First-principles data

- Ir2ZnSi (Cmcm): r²SCAN Vzz(Zn) -3.40 ×10²¹ V/m², ηQ(Zn) 0.13, unsigned quadrupole coupling constant (QCC) of Zn 10.0 MHz, highest ν_NQR(Zn) 3.00 MHz, Vzz(Si) -4.03 ×10²¹ V/m², ηQ(Si) 0.46